Simulation summary

| Compound | Case | Theory | Remark | Result |
|---|---|---|---|---|
| V_O near the SiO2/Al0.25Ga0.75N interface on the polar faces of Al0.25Ga0.75N | SiO2/Al0.25Ga0.75N interface #2 (N-polar, (000-1)), 4.7 Å on the amorphous SiO2 side, bonded to 2 Si | r²SCAN | one site in one model; its rebonding leaves an atom further out short of a bond; the same calculation in HSE06 missed its lab check | transition level above valence band of Al0.25Ga0.75N (+2/0) 0.91 eV |
| interstitial O in the near-interface region of the Al2O3/Al0.25Ga0.75N(0001) system | 0.5 Å into the Al0.25Ga0.75N from interface 1, the Ga face, (0001), of Al0.25Ga0.75N against Al2O3, bonded to 1 Al + 3 Ga at charge +2, bonded to 1 Al + 2 Ga at charge -2 | HSE06 | one site in one model; a metastable level; includes a wider rearrangement of the stack; its depth differs with its charge; this method missed its lab check | transition level above valence band of Al0.25Ga0.75N (0/-1) 3.29 eV; transition level below conduction band of Al0.25Ga0.75N (0/-1) 0.42 eV; transition level above valence band of amorphous Al2O3 (0/-1) 3.52 eV; transition level below conduction band of amorphous Al2O3 (0/-1) 1.92 eV |
| Si dangling bond (backed by three N) with the Si replaced by Sb, near the interface of Si3N4 on the polar faces of Al0.25Ga0.75N | 5.1 Å into amorphous Si3N4 from interface 2 (N face, (000-1), of Al0.25Ga0.75N) | HISS | one site in one model; involves a charge at which the stack's own anions bond to each other; its depth differs with its charge; the same calculation in HSE06 missed its lab check | transition level above valence band of Al0.25Ga0.75N (+2/0) 1.69 eV |